Compound, System, Theory, Remark, Result
the second transition state in the aqueous cleavage of the Si-O bond of Si(NH2)3-OSiH3 (a cluster model of silicon oxynitride) by OH⁻ with N(CH3)4⁺, "3 further explicit waters, etchant at 1 mol/L, its parts already together, associative path; at this point: Si-O breaks", B3LYP-D4/C-PCM, -, Si(central)–O(leaving) bond length 2.353 Å; imaginary frequency magnitude 166 cm-1
"third transition state for neutral hydrolysis of the Si-O bond of Si(OH)2F-OSi(OH)3, a cluster model of SiO2, in pure water", "6 further explicit waters, in pure water, associative path; at this point: H transfer", B3LYP-D4/C-PCM, -, Si(central)–O(leaving) bond length 1.870 Å; imaginary frequency magnitude 631 cm-1
transition state of the gas-phase ligand exchange Rh(hfac)(CO)2 + Si2H6 → RhH(CO)2 + CF3C(O)CHC(CF3)OSiH2SiH3, "singlet path, step 1 of 2; hfac: hexafluoroacetylacetonate", ωB97X-D3(BJ), -, r_Si–O (bond formed during the reaction) 3.10 Å; Mayer bond order (MBO) of the Si–O bond created during the reaction 0.00
first transition state in the aqueous cleavage of the Si-O bond of Si-OH at a bridgehead of the cage Si(OSiH2O)3SiH (a cluster model of SiO2) by acid hydrolysis with H3O⁺, "3 further explicit waters, etchant at 1 mol/L, associative path; at this point: Si-O forms and H transfer", B3LYP-D4/C-PCM, -, Si(central)–O(leaving) bond length 1.683 Å; imaginary frequency magnitude 432 cm-1; length of the forming Si–O bond 2.015 Å; angle between the forming bond and the leaving-group bond 85 °
"second transition state in the aqueous cleavage of the Si-O bond of Si-OH at a corner of the cube Si8O12, whose other corners bear H (a cluster model of SiO2) by H3PO4", "3 further explicit waters, etchant at 1 mol/L, associative path; at this point: 3 H transfers", B3LYP-D4/C-PCM, a structure keeps a stray imaginary mode; the vibrations don't confirm a saddle, Si(central)–O(leaving) bond length 1.735 Å; imaginary frequency magnitude 6 cm-1
the fifth transition state in the aqueous cleavage of the Si-O bond of SiF3-OHf(OH)3 (a cluster model of a silicate of Hf) by HF, "3 further explicit waters, etchant at 1 mol/L, associative path; at this point: Si-O breaks", B3LYP-D4/C-PCM, -, Si(central)–O(leaving) bond length 2.748 Å; imaginary frequency magnitude 76 cm-1
first intermediate in the aqueous cleavage of the Si-O bond of Si(CH3)(OH)2-OSi(OH)3 (a cluster model of a low-k organosilicate) by HF2⁻, "3 further explicit waters, etchant at 1 mol/L, associative path; at this point: adduct", B3LYP-D4/C-PCM, -, Si(central)–O(leaving) bond length 1.850 Å; angle θ between the newly formed bond and the bond to the leaving group (LG) 174 °
second intermediate in the aqueous cleavage of the Si-O bond of SiF3-OGa(OH)2(H2O) (a cluster model of a silicate of Ga) by water, "3 further explicit waters, in pure water, associative path; at this point: adduct", B3LYP-D4/C-PCM, -, Si(central)–O(leaving) bond length 1.714 Å
the second transition state in the aqueous cleavage of the Si-O bond of Si(CH3)2(OH)-OSiH3 (a cluster model of a low-k organosilicate) by HF with HCl, "3 further explicit waters, etchant at 1 mol/L, its parts already together, associative path; at this point: H transfer", B3LYP-D4/C-PCM, -, Si(central)–O(leaving) bond length 1.767 Å; imaginary frequency magnitude 422 cm-1
first transition state in the aqueous cleavage of the Si-O bond of Si(CF3)(OH)2-OSiH3 (a cluster model of a low-k film or a silane's monolayer) by water, "3 further explicit waters, in pure water, associative path; at this point: Si-O forms", B3LYP-D4/C-PCM, -, Si(central)–O(leaving) bond length 1.631 Å; imaginary frequency magnitude 119 cm-1; length of the forming Si–O bond 2.339 Å; angle between the forming bond and the leaving-group bond 82 °
the third intermediate in the aqueous cleavage of the Si-O bond of SiF3-OZr(OH)3 (a cluster model of a silicate of Zr) by HF2⁻, "3 further explicit waters, etchant at 1 mol/L, associative path; at this point: adduct", B3LYP-D4/C-PCM, -, Si(central)–O(leaving) bond length 1.825 Å
"second TS in the H3O⁺-mediated acidic hydrolysis of the Si-O linkage of Si(OSiH3)F2-OSiH3, a SiO2 cluster, in water", "no further explicit waters, etchant at 1 mol/L, associative path; at this point: Si-O breaks and H transfer", B3LYP-D4/C-PCM, -, Si(central)–O(leaving) bond length 2.483 Å; imaginary frequency magnitude 114 cm-1
the first transition state in the aqueous cleavage of the Si-O bond of Si(OH)2-O in the ring Si(OH)2O(SiH2O)2 (a cluster model of strained SiO2) by HO2⁻ (keeping its O-O bond), "3 further explicit waters, etchant at 1 mol/L, associative path; at this point: Si-O forms", B3LYP-D4/C-PCM, -, Si(central)–O(leaving) bond length 1.655 Å; imaginary frequency magnitude 122 cm-1; length of the forming Si–O bond 2.403 Å; angle between the forming bond and the leaving-group bond 80 °
second intermediate in the aqueous cleavage of the Si-O bond of Si(OH)F2-OH by water, "3 further explicit waters, in pure water, associative path; at this point: adduct", B3LYP-D4/C-PCM, -, Si(central)–O(leaving) bond length 1.698 Å
the first transition state in the aqueous cleavage of the Si-O bond of Si(NH2)2(OH)-OSiH3 (a cluster model of silicon oxynitride) by HF2⁻ with NH4⁺, "3 further explicit waters, etchant at 1 mol/L, its parts already together, associative path; at this point: Si-F forms", B3LYP-D4/C-PCM, -, Si(central)–O(leaving) bond length 1.638 Å; imaginary frequency magnitude 119 cm-1; length of the forming Si–F bond 2.449 Å; angle between the forming bond and the leaving-group bond 178 °
fourth transition state in the aqueous cleavage of the Si-O bond of SiF3-OHf(OH)3 (a cluster model of a silicate of Hf) by water (helped by H3PO4), "3 further explicit waters, etchant at 1 mol/L, associative path; at this point: H transfer", B3LYP-D4/C-PCM, -, Si(central)–O(leaving) bond length 1.902 Å; imaginary frequency magnitude 401 cm-1
second intermediate in the aqueous cleavage of the Si-O bond of SiF3-OSn(OH)3 (a cluster model of a silicate of Sn) by OH⁻, "3 further explicit waters, etchant at 1 mol/L, associative path; at this point: adduct", B3LYP-D4/C-PCM, -, Si(central)–O(leaving) bond length 1.817 Å
intermediate in the aqueous cleavage of the Si-O bond of Si(CH3)(OH)2-OSiH3 (a cluster model of a low-k organosilicate) by water, "6 further explicit waters, in pure water, associative path; at this point: adduct", B3LYP-D4/C-PCM, -, Si(central)–O(leaving) bond length 1.869 Å